Simulation summary

transition-state theory on rev-vdW-DF2//r2SCAN+rVV10 predicts that bis(cyclopentadienyl)dimethylhafnium adsorbed on a-Al₂O₃ with a surface OH coverage of 7.2 per nm² (supercell area of 1.11 nm²) (remark: not checked against measurements; includes a surface proton's move; one patch of a glass that a learned potential made; the slab has a lower form) has a 150 °C rate constant for desorption as the intact molecule, as log10(k/s⁻¹) of 11.8.
transition-state theory on r2SCAN+rVV10 gives tetrakis(dimethylamido)hafnium adsorbed on a full inhibitor layer of butanethiol (bound by BuSH → C4H9S* + ½ H2; 5.6 per nm²), less one molecule per cell, on bare TiN(100) (1.78 nm² cell) (remark: not checked against measurements; its electronic state is in doubt; the reference layer relaxed to a lower form; with estimated vibrations) a 150 °C rate constant for desorption as the intact molecule, as log10(k/s⁻¹) of 12.9.
transition-state theory on HSE06-D3(BJ)//r2SCAN+rVV10 predicts that HfCl4 adsorbed on a full inhibitor layer of 2,2,6,6-tetramethyl-3,5-heptanedione (enol) (bound by Hthd + OH* → C11H19O2* + H2O; 1.7 per nm²) on a-HfO₂ with a surface OH coverage of 6.7 per nm² (supercell area of 1.19 nm²) (remark: not checked against measurements; one patch of a glass that a learned potential made; with estimated vibrations) has a 150 °C rate constant for desorption as the intact molecule, as log10(k/s⁻¹) of 10.7, a 250 °C rate constant for desorption as the intact molecule, as log10(k/s⁻¹) of 11.8 and a 350 °C rate constant for desorption as the intact molecule, as log10(k/s⁻¹) of 12.6.
transition-state theory on optB88-vdW//r2SCAN+rVV10 predicts that HfI4 adsorbed on a full inhibitor layer of acetic acid (bound by AcOH → C2H3O2* + ½ H2; 7.6 per nm²) on clean ruthenium (0001) surface (supercell area of 1.57 nm²) (remark: not checked against measurements; with estimated vibrations) has a 150 °C rate constant for desorption as the intact molecule, as log10(k/s⁻¹) of 11.7 and a 250 °C rate constant for desorption as the intact molecule, as log10(k/s⁻¹) of 12.9.
transition-state theory on optB88-vdW//r2SCAN+rVV10 predicts that tricarbonyl(1,3-cyclohexadiene)ruthenium adsorbed on a full inhibitor layer of (dimethylamino)trimethylsilane (bound by SiMe3(NMe2) + H* → SiC3H9* + C2H7N; 2.8 per nm²) on amorphous SiO2 with 4.1 OH per nm² (1.45 nm² cell) (remark: not checked against measurements; one patch of a glass that a learned potential made; the slab has a lower form; with estimated vibrations) has a 150 °C rate constant for desorption as the intact molecule, as log10(k/s⁻¹) of 10.4, a 250 °C rate constant for desorption as the intact molecule, as log10(k/s⁻¹) of 11.9 and a 350 °C rate constant for desorption as the intact molecule, as log10(k/s⁻¹) of 12.9.
transition-state theory on r2SCAN+rVV10 gives bis(ethylcyclopentadienyl)ruthenium adsorbed on a full inhibitor layer of bis(dimethylamino)dimethylsilane (bound by SiMe2(NMe2)2 + H* → SiC4H12N* + C2H7N; 3.1 per nm²) on a-Ta₂O₅ with a surface OH coverage of 4.7 per nm² (supercell area of 1.27 nm²) (remark: not checked against measurements; one patch of a glass that a learned potential made; the slab has a lower form; with estimated vibrations) a 150 °C rate constant for desorption as the intact molecule, as log10(k/s⁻¹) of 12.0.
transition-state theory on HSE06-D3(BJ)//r2SCAN+rVV10 predicts that B2H6 adsorbed on Si₀.₅Ge₀.₅(100)-(2×1):Cl (1 Cl per dimer atom) (supercell area of 1.22 nm²) (remark: not checked against measurements; one random arrangement of the alloy) has a 150 °C rate constant for desorption as the intact molecule, as log10(k/s⁻¹) of 12.9.
transition-state theory on optB88-vdW//r2SCAN+rVV10 predicts that (cyclopentadienyl)tris(dimethylamido)hafnium adsorbed on a full inhibitor layer of aniline (bound by aniline → C6H6N* + ½ H2; 5.4 per nm²) on bare Cu(111) (1.48 nm² cell) (remark: not checked against measurements; with estimated vibrations) has a 150 °C rate constant for desorption as the intact molecule, as log10(k/s⁻¹) of 11.0 and a 250 °C rate constant for desorption as the intact molecule, as log10(k/s⁻¹) of 12.5.
transition-state theory on rev-vdW-DF2//r2SCAN+rVV10 predicts that MoO2Cl2 adsorbed on a full inhibitor layer of ethanol (bound by EtOH → C2H5O* + H*; 5.1 per nm²) on bare C54-TiSi2(001) (1.57 nm² cell) (remark: not checked against measurements; it binds more strongly between the inhibitors; rates may be too high at low temperature; the slab has a lower form; with estimated vibrations) has a 250 °C rate constant for desorption as the intact molecule, as log10(k/s⁻¹) of 12.6.
transition-state theory on ωB97M-V//r2SCAN+rVV10 predicts that Mo(CO)6 adsorbed on (0001)-oriented 4H-SiC whose topmost Si atoms each carry one OH (supercell area of 0.98 nm²) (remark: not checked against measurements; on the hexagonally stacked one of this polytype's two terraces) has a 150 °C rate constant for desorption as the intact molecule, as log10(k/s⁻¹) of 12.7.
transition-state theory on optB88-vdW//r2SCAN+rVV10 predicts that HfCl4 adsorbed on a full inhibitor layer of ethanol (bound by EtOH → C2H5O* + ½ H2; 5.4 per nm²) on bare Co(0001) (1.47 nm² cell) (remark: not checked against measurements; it binds more strongly between the inhibitors; rates may be too high at low temperature; with estimated vibrations) has a 150 °C rate constant for desorption as the intact molecule, as log10(k/s⁻¹) of 12.0 and a 250 °C rate constant for desorption as the intact molecule, as log10(k/s⁻¹) of 12.9.
transition-state theory on HSE06-D3(BJ)//r2SCAN+rVV10 predicts that bis(cyclopentadienyl)dimethylhafnium adsorbed on Si(100)-(2×1):H with one H per dimer atom (supercell area of 1.18 nm²) (remark: not checked against measurements) has a 150 °C rate constant for desorption as the intact molecule, as log10(k/s⁻¹) of 10.5, a 250 °C rate constant for desorption as the intact molecule, as log10(k/s⁻¹) of 11.8 and a 350 °C rate constant for desorption as the intact molecule, as log10(k/s⁻¹) of 12.7.
transition-state theory on rev-vdW-DF2//r2SCAN+rVV10 gives H2 adsorbed on amorphous Si3N4 with 4.3 NH2 and 4.3 NH per nm², carrying the product of Mo(cht)(CO)3 → Mo(cht)(CO)2* + CO (1.16 nm² cell) (remark: not checked against measurements; one patch of a glass that a learned potential made; the slab has a lower form) a 450 °C rate constant for desorption as the intact molecule, as log10(k/s⁻¹) of 13.1.
transition-state theory on HSE06-D3(BJ)//r2SCAN+rVV10 predicts that a full inhibitor layer of pyridine (bound by pyridine → pyridine*) on hydroxylated (1̄11) surface of monoclinic ZrO₂, with 4.5 bridging OH groups per nm² (1.33 nm² slab cell, inhibitor loading 3.8 molecules/nm²) (remark: r2SCAN+rVV10 missed its lab check on layers' densities and losses; this layer may not form) has a 150 °C rate constant for desorption as the intact molecule, as log10(k/s⁻¹) of 5.7, a 250 °C rate constant for desorption as the intact molecule, as log10(k/s⁻¹) of 7.9, a 350 °C rate constant for desorption as the intact molecule, as log10(k/s⁻¹) of 9.3 and a 450 °C rate constant for desorption as the intact molecule, as log10(k/s⁻¹) of 10.4.
transition-state theory on r2SCAN+rVV10 gives tricarbonyl(trimethylenemethane)ruthenium adsorbed on a full inhibitor layer of acetylacetone (enol) (bound by Hacac → C5H7O2* + ½ H2; 3.3 per nm²) on clean molybdenum (110) surface (supercell area of 1.54 nm²) (remark: not checked against measurements; with estimated vibrations) a 150 °C rate constant for desorption as the intact molecule, as log10(k/s⁻¹) of 12.4.
transition-state theory on rev-vdW-DF2//r2SCAN+rVV10 gives H2 adsorbed on a full inhibitor layer of methanesulfonic acid (bound by MeSO3H → CH3SO3* + ½ H2; 6.1 per nm²) on clean tungsten (110) surface (supercell area of 1.48 nm²) (remark: r2SCAN+rVV10 missed its lab check on layers' densities and losses) a 150 °C rate constant for desorption as the intact molecule, as log10(k/s⁻¹) of 12.9, a 250 °C rate constant for desorption as the intact molecule, as log10(k/s⁻¹) of 12.9, a 350 °C rate constant for desorption as the intact molecule, as log10(k/s⁻¹) of 12.8 and a 450 °C rate constant for desorption as the intact molecule, as log10(k/s⁻¹) of 12.8.
transition-state theory on HSE06-D3(BJ)//r2SCAN+rVV10 gives H2 adsorbed on a full inhibitor layer of 3-hexyne (bound by hexyne + H* → C6H11*; 2.8 per nm²) on Cu₂O(100) with 5.6×10¹⁴ cm⁻² bridging OH (copper native oxide model) (supercell area of 1.43 nm²) (remark: r2SCAN+rVV10 missed its lab check on layers' densities and losses) a 450 °C rate constant for desorption as the intact molecule, as log10(k/s⁻¹) of 13.1.
transition-state theory on optB88-vdW//r2SCAN+rVV10 predicts that H2 adsorbed on a full inhibitor layer of (dimethylamino)trimethylsilane (bound by SiMe3(NMe2) + H* → SiC3H9* + C2H7N; 3.4 per nm²) on amorphous TiO2 with 4.1 OH per nm² (1.46 nm² cell) (remark: r2SCAN+rVV10 missed its lab check on layers' densities and losses; one patch of a glass that a learned potential made) has a 150 °C rate constant for desorption as the intact molecule, as log10(k/s⁻¹) of 12.9, a 250 °C rate constant for desorption as the intact molecule, as log10(k/s⁻¹) of 13.0, a 350 °C rate constant for desorption as the intact molecule, as log10(k/s⁻¹) of 13.0 and a 450 °C rate constant for desorption as the intact molecule, as log10(k/s⁻¹) of 13.1.
transition-state theory on rev-vdW-DF2//r2SCAN+rVV10 gives bis(ethylcyclopentadienyl)ruthenium adsorbed on a full inhibitor layer of butanethiol (bound by BuSH + OH* → C4H9S* + H2O; 5.2 per nm²) on a-InGaZnO₄ with a surface OH coverage of 6.9 per nm² (supercell area of 1.16 nm²) (remark: not checked against measurements; one patch of a glass that a learned potential made; the slab has a lower form; with estimated vibrations) a 150 °C rate constant for desorption as the intact molecule, as log10(k/s⁻¹) of 12.1.
transition-state theory on rev-vdW-DF2//r2SCAN+rVV10 gives MoCl5 adsorbed on a full inhibitor layer of butanethiol (bound by BuSH + OH* → C4H9S* + H2O; 4.1 per nm²) on amorphous WO3 with 4.1 OH per nm² (a model of tungsten's native oxide) (1.46 nm² cell) (remark: not checked against measurements; one patch of a glass that a learned potential made; with estimated vibrations) a 250 °C rate constant for desorption as the intact molecule, as log10(k/s⁻¹) of 12.6.